At the ωB97X-D3(BJ) level, gaseous MoO(NH2)2⁻ (doublet, anion of: diamidooxomolybdenum) shows a zero-point energy of 1.363 eV, a lowest harmonic wavenumber of 75 cm-1 and a highest harmonic wavenumber of 3638 cm-1.
At the ωB97X-D3(BJ) level, gaseous Mg(NHMe)2 (name: bis(methylamido)magnesium) shows a zero-point energy of 2.903 eV.
At the ωB97X-D3(BJ) level, gaseous GeH2Cl⁺ (singlet, cation of: chlorogermyl radical) shows a zero-point energy of 0.445 eV.
According to ωB97X-D3(BJ), gaseous GaH2(NiPr2)⁻ (doublet, anion of: (diisopropylamido)dihydridogallium) (remark: the ion is at best metastable) has a zero-point energy of 5.618 eV.
At the ωB97X-D3(BJ) level, gaseous RhCp(CO)(CNMe)⁺ (doublet, cation of: carbonyl(cyclopentadienyl)(methyl isocyanide)rhodium) shows a zero-point energy of 3.868 eV.
According to ωB97X-D3(BJ), gaseous AlH2(tBu)⁺ (doublet, cation of: (tert-butyl)dihydridoaluminium) has a zero-point energy of 3.619 eV.
At the ωB97X-D3(BJ) level, gaseous ZrCl4(PH3) (name: tetrachloro(phosphine)zirconium) shows a zero-point energy of 0.887 eV.
According to ωB97X-D3(BJ), gaseous SbEt2 (name: diethylantimony) has a zero-point energy of 3.561 eV.
At the ωB97X-D3(BJ) level, gaseous Fe(allyl)2⁺ (quartet, rearranged, cation of: bis(allyl)iron) shows a zero-point energy of 3.944 eV.
According to ωB97X-D3(BJ), gaseous SF⁺ (triplet, cation of: sulfur monofluoride) has a zero-point energy of 0.066 eV and a harmonic wavenumber of 1061 cm-1.
According to ωB97X-D3(BJ), gaseous Zr(NMe2)2(OH)2 (name: bis(dimethylamido)dihydroxozirconium) has a zero-point energy of 5.109 eV.
At the ωB97X-D3(BJ) level, gaseous AlCl(NiPr2)⁻ (singlet, anion of: chloro(diisopropylamido)aluminium) shows a zero-point energy of 5.343 eV.